{"compound": "hexagonal VNb3Se6", "space_group": "No. 182", "method": "RPBE", "net magnetic moment μ [Bohr magnetons per atom]": 0.20}
{"compound": "Ca2TiGeN4", "space_group": "I-4", "system": "-2% biaxial strain in the (001) plane", "method": "PBE", "remark": "doubtful", "orientationally averaged effective hole mass (harmonic average) [m_e]": 2.328}